Computed values

1. Sn2SSe3 [P21/m]: PET-OMat-S+D3(BJ) (machine-learned potential) E$_{form}$ -0.42 eV per atom
2. α-SnO [P4/nmm], sheet, 1 layer: MACE-MPA-0 (machine-learned potential) (remark: doubtful: it includes the strain energy of another functional's geometry) E$_{form}$ -1.34 eV per atom
3. SrBiO$_2$Br [No. 63]: GGA-PBE E$_{form}$ -1.98 eV per atom
4. ZrMo$_3$Se$_3$Te$_5$ [No. 6]: PBE+D3(BJ) E$_{form}$ -0.44 eV per atom
5. MgZnAsCl [P3m1], sheet, 1 layer: PBE+D3(BJ) E$_{form}$ -0.62 eV per atom
6. CsRb6Na5O12 [Pmm2]: PBE+D3 E$_{form}$ -1.17 eV per atom
7. SnBiSbTe4 [R3m]: rev-vdW-DF2 E$_{form}$ -0.22 eV per atom
8. monoclinic LiBO$_2$: PBE+D3 (remark: doubtful: it includes the strain energy of another functional's geometry) E$_{form}$ -2.46 eV per atom [expt.: formation enthalpy -1032.2 kJ/mol, or -2.6745 eV/atom (298.15 K)]
9. fluorite-type CoSi$_2$: GGA-PBE E$_{form}$ -0.45 eV per atom [expt.: formation enthalpy -102.9 kJ/mol]
10. La3Au4Sn4 [Immm]: r²SCAN+SOC (remark: doubtful: it includes the strain energy of another functional's geometry) E$_{form}$ -0.82 eV per atom
11. ZrPtSi$_2$ [No. 26]: GGA-PBEsol E$_{form}$ -0.66 eV per atom
12. ZrPtSb$_2$Br$_2$ [No. 6], isolated sheet, 1-layer: r²SCAN+rVV10 (remark: doubtful: it includes the strain energy of another functional's geometry) E$_{form}$ -0.68 eV per atom